First-principles data

hydroxylated α-cristobalite SiO2(101) with 4.9 single silanols per nm², reaction O-SiMe3* + [AlMe2(OiPr)]2 → O-Al2Me3(OiPr)2* + SiMe4 (inhibitor's displacement; following O-H* + SiMe3(NMe2) → O-SiMe3* + HNMe2; the grafted Si is bonded to one O of the surface), 1.63 nm² cell by r2SCAN+rVV10 (remark: not checked against measurements) → Ea (relative to the adsorbed state) 2.96 eV, apparent activation energy (TS relative to the separated reactants) 2.01 eV, backward barrier from the adsorbed products 3.26 eV, overall energy barrier including desorption (largest rise from any state to a later one) 2.96 eV
Si(100)-(2×1), with one OH and one H on each dimer, and every OH on the same side of the row, reaction O-H* + O-MoO2Cl* → (O)2MoO2* + HCl (later ligand exchange; following O-H* + MoO2Cl2 → O-MoO2Cl* + HCl; the grafted Mo is bonded to one O of the surface), 1.18 nm² cell by HSE06-D3(BJ)//r2SCAN+rVV10 (remark: r2SCAN+rVV10 missed its lab check on barriers) → activation energy 0.91 eV, backward barrier from the adsorbed products 0.40 eV